Computed values

Cs_i in amorphous Si2N2O (net charge +1, mean of the cells) was studied in r²SCAN (remark: a learned potential made the glass; the guest binds to a flaw of the glass in some cells), where its Q_Bader(Cs) at the initial minimum of the migration path equals 0.86 e, its total magnetization at the starting point of the migration path equals 0.0 μ_B, its nearest-neighbor distance of Cs in the initial state of migration equals 2.74 angstrom and its E_strain of the glass (initial state of migration) equals 0.28 eV.